Calculations on BeZn3S2Se2 (space group Amm2) with GW (G₀W₀@r²SCAN) yield a calculated electronic band gap of 3.44 eV. With PET-OMat-S (machine-learned potential), we obtain for intermetallic VCo2Zn (space group P4/mmm) (+1.5% shear strain between [110] and [001]) a lowest zone-center optical phonon frequency (negative if imaginary) of 168.3 cm-1.